r²SCAN run on ZrTi2Al4 [I4/mmm] finished: bulk modulus K = 117 GPa
r²SCAN run on Sc2SiTe [R-3m] finished: bulk modulus K = 72 GPa